Computed values

Q: What does r2SCAN+rVV10 give for C13H10BF2N3 (Cc, no. 9)?
A: The electron mass (along b) is 2.0 m_e, the electron mass (along c) is 3.5 m_e and the electron mass (normal to the bc plane) is 46 m_e.

Task: estimate the r2SCAN meta-GGA result for MoAlB4 (Immm, no. 71).
Answer: volume 8.6 Å³ per atom